DFT results

We ran ωB97X-D3(BJ) on gaseous Zr(OMe)4(NHMe2) (name: (dimethylamine)tetramethoxozirconium) and found that its stockholder (Hirshfeld) charge on Zr is 0.76 e, its lowest charge on any coordinated methoxy group from Hirshfeld population analysis is -0.26 e, its maximum Hirshfeld group charge q(OMe) of an individual methoxo ligand is -0.22 e and its Hirshfeld charge on the NHMe₂ ligand is 0.23 e.